First-principles data

Within DD-PBE0 on HSE06 geometries, a nickel substitutional on aluminum (Ni$_\text{Al}$) in w-AlN (charge -1, spin 1, about Cs symmetry, nucleus: Ni with 4 N at 2.01 to 2.03 Å, part of the defect and with the most spin) (remark: not checked against measurements) is found to have a quadrupole coupling eQVzz/h of ⁶¹Ni of -32.4 MHz.

Within HSE06, a nickel substitutional on zirconium (Ni$_\text{Zr}$) in monoclinic ZrO$_{2}$ (P2$_{1}$/c) (charge -1, spin 1/2, about C1 symmetry, nucleus: Ni with 6 O at 1.86 to 2.19 Å, part of the defect and with the most spin) (remark: not checked against measurements) is found to have a quadrupole coupling eQVzz/h of ⁶¹Ni of -32.5 MHz and a field-gradient asymmetry η of 0.23.